single W atom adsorbed on Rh(110)
functional: PBEsol
remark: the same calculation in r2SCAN+rVV10 missed its lab check on barriers; the adatom is metastable, as it's lower once it enters or rearranges the surface
Ed (hopping, second easiest direction): 2.413 eV
surface exchange barrier: 0.453 eV

HfO2 (space group Pca21), Si on Hf's site next to Ta on Hf's site, in its lowest form at each charge
functional: DD-r2SCAN
remark: not checked against measurements
relaxation volume ΔV_rel of the -1 charge state, Fermi energy at the valence band edge: 2.6 Å^3
relaxation volume of the defect with charge -1, electron chemical potential at the CBM: 0.7 Å^3
change in formation energy per unit tensile biaxial strain in the (001) plane for charge state -1 with the Fermi level at the valence band maximum: -170 meV/%
dE^f/dε under [100] uniaxial tension, charge state -1, EF = EV: -61 meV/%